Computed values

[r2SCAN, for one domain at 0 K] K2NbO3(OH) [Cc]: size of the longitudinal piezoelectric coefficient d along c = 9.0 pC/N